Computed values

formula  symmetry  system  method  work function [eV]  experiment
Mo-Ni-Pt compound Mo<sub>3</sub>NiPt<sub>2</sub>  Cmmm  (010) face  r2SCAN  4.5  -
Au<sub>2</sub>Ti<sub>5</sub>N<sub>4</sub> (gold titanium nitride)  R-3m  (0001) face  r2SCAN  4.3  -
Cu<sub>2</sub>CdO<sub>4</sub> (copper cadmium oxide)  I4<sub>1</sub>/a  (211) face  r2SCAN+U+rVV10  6.2  -
α-Zr  P63/mmc  (21-30) surface  r2SCAN  3.3  Zr (P63/mmc): work function = 4.05 eV (thermionic)
CuBeO<sub>2</sub> (copper beryllium oxide)  P4<sub>2</sub>/mmc  (100) face  r2SCAN+U  5.4  -
Ir-Ga-Sn compound Ir<sub>2</sub>Ga<sub>2</sub>Sn  Pcca  (012) face  r2SCAN  4.5  -
Lu<sub>2</sub>PtGe<sub>6</sub> (lutetium platinum germanide)  C2/m  (221) face  r2SCAN  4.3  -
FeCo<sub>7</sub>Cu<sub>2</sub>Te<sub>2</sub> (iron cobalt copper telluride)  P-3m1  (0001) face  r2SCAN  4.3  -
Mo<sub>3</sub>N<sub>4</sub> (molybdenum nitride)  P6<sub>3</sub>/m  (11-20) face  r2SCAN  5.0  -
Hf<sub>5</sub>N<sub>4</sub> (hafnium nitride)  I4/m  (001) face  r2SCAN  2.7  -
Hf2ZrN  Cmmm  (010) surface  r2SCAN  3.5  -
Hf<sub>2</sub>TiWC<sub>4</sub> (hafnium titanium tungsten carbide)  P2/m  (111) face  r2SCAN  3.5  -
NiRhAl2  Fm-3m  (110) surface, no spin  PBEsol  4.9  -
Sr-Cu-Al compound Sr<sub>2</sub>Cu<sub>2</sub>Al  Immm  (231) face  r2SCAN  2.7  -
Hf<sub>3</sub>Ta<sub>2</sub>N<sub>6</sub> (hafnium tantalum nitride)  P-3m1  (0001) face  r2SCAN  5.0  -
Hf<sub>7</sub>N (hafnium nitride)  P6<sub>3</sub>/mmc  (11-20) face  PBEsol  3.3  -
Mg<sub>3</sub>Pt<sub>3</sub>Au<sub>2</sub>B (magnesium platinum gold boride)  Pmc2<sub>1</sub>  (010) face  r2SCAN  4.5  -
MgCu3  R-3m  (11-26) surface  r2SCAN  4.2  -
Pt<sub>9</sub>As<sub>8</sub> (platinum arsenide)  Fm-3m  (331) face  r2SCAN+rVV10  5.0  -
dizirconium carbide(0001)  R-3m  -  r2SCAN+rVV10  4.5  -
Mg2CuZn3  R-3m  (11-23) surface  r2SCAN  4.1  -
Sc-Pt-In compound Sc<sub>5</sub>Pt<sub>2</sub>In<sub>4</sub>  Pbam  (011) face  r2SCAN  3.6  -
La<sub>3</sub>CSb(021)  Cmmm  -  r2SCAN  2.7  -
V-Re compound V<sub>2</sub>Re  I4/mmm  (105) face  r2SCAN  4.3  -